Computed values

Compound, Case, Functional, Remark, Barrier height from the adsorbed reactant to the transition state [eV], "E_a,rev (from separately adsorbed products) [eV]"
the reaction CH3CH2OH* → CH3CHOH* + H* on Rh(111) precovered with 1.9 acac per nm², "1.57 nm² cell, acac: acetylacetonate", r2SCAN+rVV10//rev-vdW-DF2, the same calculation in rev-vdW-DF2 missed its lab check on clean surfaces' barriers; the slab's lower magnetic state isn't used, 0.88, 0.68